Calculated properties

DFT-r2SCAN predicts that triclinic GaSeTe in P1 has an electron effective mass m* of 0.36 m₀. HISS predicts that a (110) slab of orthorhombic In2PAs in Pmn2_1 (8.2 Å thick film) has a calculated bandgap of 1.5 eV. rev-vdW-DF2 gives Ag incorporated on the Ru sublattice in tetragonal RuAl2 in I4/mmm (substituted fraction x = 1/16) (remark: doubtful: it includes the strain energy of another functional's geometry) a ΔE_sub of 2.4 eV. r2SCAN+SOC gives a (110) slab of tetragonal Y2PtAg in P4/mmm (7.4 Å thick film) (remark: doubtful) a density of states within about 0.2 eV of the Fermi energy of 0.654 states/eV per atom. MACE-MPA-0 (machine-learned potential) predicts that a neutral Ca-on-Ni antisite in monoclinic CaNi4Al8 in C2/m (relative to the pure elements, supercell of 26 atoms) has a ΔE_f of 4.4 eV. N12 gives As incorporated on the Ge sublattice in rhombohedral La2Rh3Ge in R-3m (substituted fraction x = 1/4) a density of states within about 0.4 eV of the Fermi energy of 0.563 states/eV per atom. DFT-HSE06 gives SrIn2O4 in Fd-3m a longitudinal sound velocity v_l (polycrystalline) of 5.436 km s⁻¹, a polycrystalline shear wave velocity of 2.411 km s⁻¹ and a Θ_D (elastic) of 327.8 K. DFT-HSE06 predicts that trigonal In3AlAs4 in P3m1 has a calculated bandgap of 0.8 eV. DFT-r2SCAN gives Sb incorporated on the Mg sublattice in trigonal Ca2MgS3 in P-3m1 (substituted fraction x = 1/4) a unit cell dimension a of 3.980 Å, a c-axis length of 9.550 Å, a ⟨d_NN⟩ (dopant site, 6-fold coordination) of 2.835 Å and a per-atom volume change ΔV/V_0 of 3.050 %. HISS+SOC predicts that a (101) slab of tetragonal PtTe in P4_2/mmc (13.6 Å thick film) has a valence band maximum below the vacuum level of 5.4 eV. HSE12s predicts that Hf substituting for Nb in NbVMo6 in Amm2 (1 in 4) has a density of states within about 0.4 eV of the Fermi energy of 0.427 states/eV per atom. PET-OMat-S (machine-learned potential) gives Sc3HfC2S2 in P3m1 a Hill-averaged shear modulus G_H of 97.23 GPa, a Hill-averaged Young's modulus of 234.8 GPa, a C11 of 263.1 GPa, a C12 of 67.51 GPa, a C13 of 69.70 GPa and a C33 of 264.9 GPa. DFT-HSE06 predicts that Li6TaNbO8 in Pm (remark: doubtful) has a hole conductivity effective mass (directional harmonic mean) of 3.444 m₀. rev-vdW-DF2 gives orthorhombic Ni10As2TeSe3 in Amm2 a mean atomic volume of 15 Å³/atom. r2SCAN+D3(BJ)-ATM predicts that a neutral P-on-Se antisite (site 4 of 4) in triclinic KTiPSe5 in P-1 (simulation box of 32 atoms) has a calculated widest band gap in the vicinity of the Fermi level of 0.806 eV and a calculated energy of the lowest unoccupied state relative to the highest occupied state of 0.806 eV. PBEsol+D3 predicts that a sheet of monoclinic Cd2SnBr6 in C2/m (2L) has a valence band maximum below the vacuum level of 6.5 eV.